Within DFT-PBEsol, tetragonal Hf₃Ag (P4/mmm) is found to have a single-crystal elastic constant C33 of 160.4 GPa, a single-crystal elastic constant C44 of 76.86 GPa, a ħω_p (directional average) of 3.398 eV, a bare in-plane plasma frequency ωp,ab of 3.645 eV, an intraband plasma frequency ωp (E ∥ c) of 2.841 eV and a product of resistivity and electron mean free path, averaged over directions of 16.07 10⁻¹⁶ Ω m².
orthorhombic Cd₄ZnS₂Se₃ (Imm2) was studied in PET-OMat-S (machine-learned potential), where its Hill-averaged shear modulus GH equals 17.89 GPa, its polycrystalline Young's modulus (Hill) equals 47.89 GPa, its Poisson's ratio (Voigt–Reuss–Hill average) equals 0.338, its speed of sound (longitudinal, polycrystalline) equals 3.817 km/s, its polycrystalline shear wave velocity equals 1.887 km/s and its θD from elastic constants equals 210.3 K.
Within PET-OMAD-S (machine-learned potential), tetragonal In₂BiAs (I4̄2d) is found to have a mean atomic volume of 32.7 Å³ per atom.
rhombohedral ZnHgGe₂O₆ (R3) was studied in hybrid DFT (HSE06), where its computed energy band gap equals 2.46 eV.